{"compound": "H-elimination step cyclo[CCHCH₂CH₂CHCHCH₂CH]* → cyclo[CCH₂CH₂CHCCHCH₂CH]* + H* on an Pt(111) slab", "method": "r2SCAN+rVV10//rev-vdW-DF2", "remark": "the same calculation in rev-vdW-DF2 missed its lab check", "barrier height from the adsorbed reactant to the transition state [eV]": 0.47}